DFT results

formula & symmetry & theory & E$_{form}$ [eV/atom] \\
\hline
Ag3Au3In & Ama2 & r2SCAN & -0.09 \\